DFT results

## C11H21NO4 in P21
r²SCAN+rVV10 results
principal component of the electric field gradient at the nitrogen site: -9.97 ×10²¹ V/m²
quadrupole asymmetry parameter for nitrogen: 0.07
N quadrupolar coupling magnitude: 4.93 MHz
max. NQR freq. (N): 3.79 MHz